Computed values

## monoclinic HfO2 (P21/c), Si on Hf's site next to Si on Hf's site, charge -1, spin 1/2, about C1 symmetry, nucleus: O with 1 Si at 1.67 Å and 2 Hf at 2.12 to 2.19 Å, 1.67 Å from the atom with the most spin
PBEsol on HSE06 geometries results
remark: this charge is never the stable one
¹⁷O A_iso: -51.3 MHz
anisotropic ¹⁷O hyperfine coupling constant b (A∥ = a + 2b): -7.12 MHz
electric quadrupole interaction constant eQV_zz/h of O-17: -3.28 MHz
net spin within the atom's Voronoi cell: 0.046 electrons

## corundum (Al₂O₃), Ir_{Al} defect, charge +1, spin 1/2, about C3 symmetry, nucleus: O with 3 Al at 1.85 to 2.01 Å and 1 Ir at 1.97 Å, 1.97 Å from the atom with the most spin, mean of 3 alike
r2SCAN on HSE06 geometries results
remark: in a test radical the isotropic part was over 25% off the all-electron value
¹⁷O A_iso: -9.88 MHz
anisotropic ¹⁷O hyperfine coupling constant b (A∥ = a + 2b): -10.2 MHz